Simulation summary

At the DFT-HSE06 level, AlB2-type yttrium diboride shows a density of states within about 0.4 eV of the Fermi energy of 0.247 states/eV per atom.
At the DFT-PBEsol level, O substituting for S in a sheet of BiSF (25% O) (remark: doubtful) shows an ionisation energy of 6.94 eV.